First-principles data

rev-vdW-DF2 run on Sb2Se2S in No. 160 finished: atomic volume = 26.2 A^3/atom
GGA-PBEsol run on A15 trichromium silicide finished: density = 6.87 g cm⁻³, energy relative to competing phases = -155 meV per atom, DOS(E_F) = 0.65 per eV per atom; vs measured: density 6.52 g/cm³ (A15, pycnometric)
r²SCAN run on niobium arsenide (NbAs) in No. 187, (10-11) face finished: surface energy per unit area = 1.92 J m⁻²
r²SCAN run on double perovskite Ca2MnReO6 finished: modulus of rigidity = 64 GPa, Young's modulus (Y) = 164 GPa
RPBE run on (0001) Y4Ir2Cl surface in No. 166 (remark: on (0001), next to Ir and Y) finished: dissociation barrier of adsorbed N2 (RPBE) = 1.11 eV, DFT-RPBE N2 dissociation barrier starting from the gas-phase molecule = 0.87 eV, DFT-RPBE energy of side-by-side N2 dissociation products = -0.87 eV, RPBE transition-state energy for N2 dissociation = 0.872 eV
r²SCAN run on Sc3Bi2S in No. 71 finished: heat of formation = -1.17 eV/atom
r²SCAN run on YBi2O4Br in No. 123 finished: density = 7.75 g cm⁻³, energy relative to competing phases = -72 meV per atom, cohesive energy (E_coh) = 4.83 eV/atom
r2SCAN+rVV10 run on chalcopyrite zinc tin arsenide finished: density = 5.55 g cm⁻³, energy relative to competing phases = -98 meV per atom, cohesive energy (E_coh) = 3.07 eV/atom; vs measured: density 5.53 g/cm³ (chalcopyrite, pycnometric)
r2SCAN+U run on NiMnF6 in No. 148 finished: elongation of the Wulff shape = 1.01, flatness of the minimum-surface-energy crystal shape = 1, Wulff area fraction of the main facet family = 94 %, Wulff-shape surface energy Σγ_hkl A_hkl/ΣA_hkl = 0.48 J m⁻², formation energy of a 5 nm nanoparticle = -2.413 eV/atom, particle sphericity from the Wulff construction = 0.829
G0W0@r2SCAN, before the exciton run on lithium indium oxide (LiInO2) in No. 141 finished: calculated G0W0 band gap without excitonic effects = 3.92 eV
r²SCAN run on Y3Rh2Si3 in Cmcm finished: modulus of rigidity = 69 GPa, Young's modulus (Y) = 172 GPa
RPBE run on (211) BiIn3Te2 surface in No. 139 finished: surface energy per unit area = 0.16 J m⁻²